{"compound": "monoclinic Y4Sc2InGaN8", "space_group": "Cm, No. 8", "system": "-2.4% biaxial strain in the (001) plane", "method": "DFT-PBEsol", "longest distance from Ga to its first shell of neighbours [Å]": 2.226, "strain normal to the (001) plane [%]": 1.464}
{"compound": "GaAlN2", "space_group": "Cm", "system": "-1% biaxial strain in the (001) plane", "method": "DFT-PBE", "longest distance from Ga to its first shell of neighbours [Å]": 1.975, "strain normal to the (001) plane [%]": 0.696}
{"compound": "orthorhombic LaNiGa2", "space_group": "Cmmm, No. 65", "method": "DFT-PBE", "longest distance from Ga to its first shell of neighbours [Å]": 2.584}
{"compound": "monoclinic Ga3AlP4", "space_group": "Cm, No. 8", "system": "-2% biaxial strain in the (010) plane", "method": "DFT-r2SCAN", "longest distance from Ga to its first shell of neighbours [Å]": 2.352, "strain normal to the (010) plane [%]": 1.181}
{"compound": "orthorhombic Ga2AlAsSb2", "space_group": "Imm2, No. 44", "system": "-1% biaxial strain in the (001) plane", "method": "DFT-r2SCAN", "longest distance from Ga to its first shell of neighbours [Å]": 2.622, "strain normal to the (001) plane [%]": 0.903}
{"compound": "triclinic Ga4PAsSb2", "space_group": "P1, No. 1", "method": "DFT-PBE", "longest distance from Ga to its first shell of neighbours [Å]": 2.699}
{"compound": "orthorhombic Ga3AsSb2", "space_group": "Imm2, No. 44", "system": "-0.5% uniaxial strain along [010]", "method": "DFT-PBE", "longest distance from Ga to its first shell of neighbours [Å]": 2.685, "mean transverse strain [%]": 0.110}
{"compound": "monoclinic GaAl5As6", "space_group": "Cm, No. 8", "system": "-1% uniaxial strain along [100]", "method": "DFT-PBE", "longest distance from Ga to its first shell of neighbours [Å]": 2.496, "mean transverse strain [%]": 0.258}
{"compound": "monoclinic Ni3Ga2Sb2", "space_group": "C2/m, No. 12", "system": "+1.5% uniaxial strain along [100]", "method": "DFT-PBE", "longest distance from Ga to its first shell of neighbours [Å]": 2.491, "mean transverse strain [%]": -0.382}
{"compound": "orthorhombic Ga8PAs6Sb", "space_group": "Pmm2, No. 25", "system": "+2% biaxial strain in the (001) plane", "method": "DFT-PBEsol", "longest distance from Ga to its first shell of neighbours [Å]": 2.609, "strain normal to the (001) plane [%]": -1.854}
{"compound": "InGa6AlN8", "space_group": "Cm", "system": "+3% uniaxial strain along [100]", "method": "DFT-PBEsol", "longest distance from Ga to its first shell of neighbours [Å]": 2.035, "mean transverse strain [%]": -0.666}
{"compound": "beta-HGaO2", "system": "+1% biaxial strain in the (001) plane", "method": "DFT-r2SCAN", "longest distance from Ga to its first shell of neighbours [Å]": 2.128, "strain normal to the (001) plane [%]": -0.626}
{"compound": "In5GaAs6", "space_group": "Pm", "system": "-1.5% biaxial strain in the (010) plane", "method": "DFT-PBE", "longest distance from Ga to its first shell of neighbours [Å]": 2.568, "strain normal to the (010) plane [%]": 1.155}
{"compound": "orthorhombic InGaSe2", "space_group": "I222, No. 23", "system": "-1% uniaxial strain along [010]", "method": "DFT-PBEsol", "longest distance from Ga to its first shell of neighbours [Å]": 3.378, "mean transverse strain [%]": 0.227}
{"compound": "monoclinic Ga2PAs", "space_group": "Cm, No. 8", "system": "+0.8% uniaxial strain along [001]", "method": "DFT-PBEsol", "longest distance from Ga to its first shell of neighbours [Å]": 2.455, "mean transverse strain [%]": -0.215}
{"compound": "orthorhombic GaAl2Sb3", "space_group": "Imm2, No. 44", "system": "+2% uniaxial strain along [010]", "method": "DFT-PBE", "longest distance from Ga to its first shell of neighbours [Å]": 2.711, "mean transverse strain [%]": -0.480}
{"compound": "monoclinic CaGa4O7", "space_group": "C2/c, No. 15", "system": "-1% uniaxial strain along [001]", "method": "DFT-PBE", "longest distance from Ga to its first shell of neighbours [Å]": 1.910, "mean transverse strain [%]": 0.289}
{"compound": "orthorhombic TlGaSe2", "space_group": "I222, No. 23", "system": "+1% uniaxial strain along [010]", "method": "DFT-PBE", "longest distance from Ga to its first shell of neighbours [Å]": 4.080, "mean transverse strain [%]": -0.304}
{"compound": "orthorhombic PtRu2GaAl2", "space_group": "Cmmm, No. 65", "system": "at 7.5 GPa", "method": "DFT-PBE", "longest distance from Ga to its first shell of neighbours [Å]": 2.599, "change in volume [%]": -3.383}
{"compound": "orthorhombic InGa2As3", "space_group": "Imm2, No. 44", "method": "DFT-PBEsol", "longest distance from Ga to its first shell of neighbours [Å]": 2.471}
{"compound": "monoclinic InGa2Al3P6", "space_group": "Pm, No. 6", "system": "+1.5% biaxial strain in the (010) plane", "method": "DFT-PBEsol", "longest distance from Ga to its first shell of neighbours [Å]": 2.402, "strain normal to the (010) plane [%]": -0.878}
{"compound": "orthorhombic GaSbSeTe2", "space_group": "Imm2, No. 44", "method": "DFT-PBEsol", "longest distance from Ga to its first shell of neighbours [Å]": 2.998}
{"compound": "monoclinic InGa4AlN6", "space_group": "Cm, No. 8", "system": "+1% biaxial strain in the (010) plane", "method": "DFT-PBEsol", "longest distance from Ga to its first shell of neighbours [Å]": 2.018, "strain normal to the (010) plane [%]": -0.637}
{"compound": "Ga5AlP6", "space_group": "Cm", "system": "+4.5% biaxial strain in the (001) plane", "method": "DFT-PBEsol", "longest distance from Ga to its first shell of neighbours [Å]": 2.423, "strain normal to the (001) plane [%]": -3.314}
{"compound": "monoclinic InGa2AlP4", "space_group": "Pm, No. 6", "system": "-2% uniaxial strain along [001]", "method": "DFT-PBE", "longest distance from Ga to its first shell of neighbours [Å]": 2.413, "mean transverse strain [%]": 0.476}
{"compound": "orthorhombic ZnGaAlO4", "space_group": "Imma, No. 74", "system": "+1% biaxial strain in the (001) plane", "method": "DFT-PBEsol", "longest distance from Ga to its first shell of neighbours [Å]": 1.993, "strain normal to the (001) plane [%]": -1.118}
{"compound": "monoclinic ScInGa2Al2N6", "space_group": "Cm, No. 8", "system": "+0.5% biaxial strain in the (100) plane", "method": "DFT-r2SCAN", "longest distance from Ga to its first shell of neighbours [Å]": 2.022, "strain normal to the (100) plane [%]": -0.427}
{"compound": "monoclinic Ga3PAs2", "space_group": "Cm, No. 8", "system": "+2.4% uniaxial strain along [001]", "method": "DFT-PBE", "longest distance from Ga to its first shell of neighbours [Å]": 2.518, "mean transverse strain [%]": -0.591}
{"compound": "monoclinic InGa3N2As2", "space_group": "Pm, No. 6", "system": "+0.75% biaxial strain in the (001) plane", "method": "DFT-PBEsol", "longest distance from Ga to its first shell of neighbours [Å]": 2.063, "strain normal to the (001) plane [%]": -0.626}
{"compound": "monoclinic InGaO3", "space_group": "Cm, No. 8", "system": "-3% uniaxial strain along [010]", "method": "DFT-PBEsol", "longest distance from Ga to its first shell of neighbours [Å]": 2.123, "mean transverse strain [%]": 0.805}
{"compound": "Ga2Al2P3As", "space_group": "Pm", "system": "+2.4% uniaxial strain along [100]", "method": "DFT-PBEsol", "longest distance from Ga to its first shell of neighbours [Å]": 2.455, "mean transverse strain [%]": -0.570}
{"compound": "CsGaS2-mC16", "space_group": "C2/c, No. 15", "system": "+1.2% biaxial strain in the (001) plane", "method": "DFT-PBE", "longest distance from Ga to its first shell of neighbours [Å]": 2.327, "strain normal to the (001) plane [%]": -0.638}